Calculated properties

According to r2SCAN, triclinic Ni₆Pt₅ (P1) has a net moment of 0.6 μB per atom.